DFT results

NiPdIn2 (Pmm2, No. 25) (biaxially strained by +1% in the (001) plane) was studied in MACE-MPA-0 (machine-learned potential), where its E(ε) − E(0) equals 1.654 meV/atom and its mean in-plane stress σ∥ (positive = tensile) equals 1.539 GPa.
NiVO4 (Imma) (+1.2% biaxial strain in the (001) plane) was studied in DFT-PBEsol (remark: doubtful), where its E(ε) − E(0) equals 4.027 meV/atom and its mean in-plane stress σ∥ (positive = tensile) equals 5.997 GPa.
zircon (ZrSiO4) (biaxially strained by +2% in the (110) plane) was studied in rigid-ion Morse (force field), where its E(ε) − E(0) equals 9.212 meV/atom and its mean in-plane stress σ∥ (positive = tensile) equals 6.590 GPa.
TaAs (I41md) (+2% uniaxial strain along [100]) was studied in PET-OMat-S (machine-learned potential), where its E(ε) − E(0) equals 3.823 meV/atom and its uniaxial tensile stress (negative in compression) equals 3.467 GPa.
Within DFT-PBEsol, Ge6TeSe3S2 (P1, No. 1) (biaxially strained by -3% in the (001) plane) is found to have an E(ε) − E(0) of 16.67 meV/atom and a mean in-plane stress σ∥ (positive = tensile) of -4.160 GPa.
D03-ordered Fe3Al (under uniaxial strain of +1.5% in the [110] direction, other dimensions fixed) was studied in PET-OMat-S (machine-learned potential), where its E(ε) − E(0) equals 2.138 meV/atom and its uniaxial tensile stress (negative in compression) equals 3.807 GPa.
Fe2Co5Ni5 (C2/m, No. 12) ((010) plane strained biaxially by +1%, remaining dimensions unchanged) was studied in EAM (force field), where its E(ε) − E(0) equals 2.447 meV/atom and its mean in-plane stress σ∥ (positive = tensile) equals 3.340 GPa.
AgCu (R-3m, No. 166) (+0.75% [0001] uniaxial strain) was studied in MEAM (force field), where its E(ε) − E(0) equals 0.367 meV/atom and its uniaxial tensile stress (negative in compression) equals 1.068 GPa.
Ba2SrTi3O9 (Cm, No. 8) (applied [001]–[100] shear of +1.5%) was studied in PET-OMat-S+D3(BJ) (machine-learned potential), where its E(ε) − E(0) equals 0.977 meV/atom and its σ_shear equals 1.612 GPa.
MnFe5GeGa (Amm2, No. 38) (+0.5% [010] uniaxial strain) was studied in hybrid DFT (HSE06) (remark: doubtful), where its E(ε) − E(0) equals 0.267 meV/atom and its uniaxial tensile stress (negative in compression) equals 0.927 GPa.
VPd7 (I4/mmm, No. 139) ((110) plane strained biaxially by +3%, remaining dimensions unchanged) was studied in DFT (r2SCAN), where its E(ε) − E(0) equals 33.03 meV/atom and its mean in-plane stress σ∥ (positive = tensile) equals 11.05 GPa.
Within vdW-DF-C09, Na2SiMoN4 (I-4, No. 82) ((001) plane strained biaxially by +4.5%, remaining dimensions unchanged) is found to have an E(ε) − E(0) of 28.56 meV/atom and a mean in-plane stress σ∥ (positive = tensile) of 6.670 GPa.
GaNbO4 (C2/m, No. 12) (under uniaxial strain of +1.5% in the [100] direction, other dimensions fixed) was studied in DFT-PBEsol, where its E(ε) − E(0) equals 1.859 meV/atom and its uniaxial tensile stress (negative in compression) equals 3.591 GPa.
Within PBEsol+D3(BJ), Cu2ZnGeS2Te2 (C2) (-1.2% biaxial strain in the (001) plane) is found to have an E(ε) − E(0) of 1.907 meV/atom and a mean in-plane stress σ∥ (positive = tensile) of -1.230 GPa.
Within MACE-MPA-0 (machine-learned potential), AlB4Sb3As2 (R3m) (+0.75% uniaxial strain along [11-20]) (remark: doubtful) is found to have an E(ε) − E(0) of 0.297 meV/atom and a uniaxial tensile stress (negative in compression) of 0.705 GPa.
Cd7STe6 (R3m, No. 160) (biaxially strained by +1% in the (0001) plane) was studied in DFT (r2SCAN), where its E(ε) − E(0) equals 1.288 meV/atom and its mean in-plane stress σ∥ (positive = tensile) equals 0.721 GPa.
Pb4STe3 (R-3m) (-3% biaxial strain in the (0001) plane) was studied in GFN1-xTB (tight binding), where its E(ε) − E(0) equals 12.41 meV/atom and its mean in-plane stress σ∥ (positive = tensile) equals -2.267 GPa.
Within DFT (r2SCAN), 21H-SiC (biaxially strained by +1.5% in the (0001) plane) is found to have an E(ε) − E(0) of 8.726 meV/atom and a mean in-plane stress σ∥ (positive = tensile) of 8.758 GPa.
Ba2CdN2 (I4/mmm, No. 139) (-0.5% [110] uniaxial strain) was studied in DFT-PBEsol, where its E(ε) − E(0) equals 0.174 meV/atom and its uniaxial tensile stress (negative in compression) equals -0.413 GPa.
Within DFT (r2SCAN), HfPdSi (Pnma, No. 62) ((001) plane strained biaxially by +3%, remaining dimensions unchanged) is found to have an E(ε) − E(0) of 34.22 meV/atom and a mean in-plane stress σ∥ (positive = tensile) of 10.65 GPa.
Fe2Co3Cu3 (P-4m2) (-2% uniaxial strain along [110]) was studied in PET-OMat-S (machine-learned potential), where its E(ε) − E(0) equals 2.934 meV/atom and its uniaxial tensile stress (negative in compression) equals -4.257 GPa.
Within r2SCAN+D4, α-Li3N (biaxially strained by -1% in the (0001) plane) is found to have an E(ε) − E(0) of 1.133 meV/atom and a mean in-plane stress σ∥ (positive = tensile) of -1.731 GPa.
Within DFT-PBEsol, Cd5Hg3Se6Te2 (R3m) (+1.5% uniaxial strain along [1-100], other dimensions held) is found to have an E(ε) − E(0) of 1.417 meV/atom and a uniaxial tensile stress (negative in compression) of 1.035 GPa.
Ca2Au4Zn3Ga (P-4m2, No. 115) (under uniaxial strain of -4.5% in the [110] direction, other dimensions fixed) was studied in DFT (r2SCAN), where its E(ε) − E(0) equals 14.54 meV/atom and its uniaxial tensile stress (negative in compression) equals -5.307 GPa.
Ruddlesden-Popper Ca3Ti2O7 ((001) plane strained biaxially by +1.5%, remaining dimensions unchanged) was studied in DFT-PBEsol, where its E(ε) − E(0) equals 5.737 meV/atom and its mean in-plane stress σ∥ (positive = tensile) equals 5.128 GPa.
Within DFT-PBEsol, ordered Cd0.4Hg0.6S (R3m, No. 160) (+2.4% [1-100] uniaxial strain) is found to have an E(ε) − E(0) of 2.050 meV/atom and a uniaxial tensile stress (negative in compression) of 1.175 GPa.
TiRh7 (Fm-3m, No. 225) (biaxially strained by -1% in the (110) plane) was studied in r2SCAN+SOC, where its E(ε) − E(0) equals 5.054 meV/atom and its mean in-plane stress σ∥ (positive = tensile) equals -5.910 GPa.
Within PET-OMAD-S (machine-learned potential), D024 TiPt3 (biaxially strained by +1.5% in the (10-10) plane) is found to have an E(ε) − E(0) of 8.796 meV/atom and a mean in-plane stress σ∥ (positive = tensile) of 6.170 GPa.
Within EAM (force field), Ni5Ag3 (Fmmm) (-1.2% uniaxial strain along [100]) is found to have an E(ε) − E(0) of 0.523 meV/atom and a uniaxial tensile stress (negative in compression) of -1.043 GPa.
MoCrPt6 (P4/mmm, No. 123) (biaxially strained by +3% in the (100) plane) was studied in MACE-MPA-0 (machine-learned potential), where its E(ε) − E(0) equals 25.41 meV/atom and its mean in-plane stress σ∥ (positive = tensile) equals 8.113 GPa.
LaY2ScP4 (Imma, No. 74) (biaxially strained by -2.25% in the (001) plane) was studied in DFT-PBEsol, where its E(ε) − E(0) equals 13.23 meV/atom and its mean in-plane stress σ∥ (positive = tensile) equals -4.282 GPa.
ordered In0.4Al0.6As0.2P0.8 (R3m, No. 160) (biaxially strained by -0.8% in the (0001) plane) was studied in MACE-MPA-0 (machine-learned potential), where its E(ε) − E(0) equals 1.561 meV/atom and its mean in-plane stress σ∥ (positive = tensile) equals -1.348 GPa.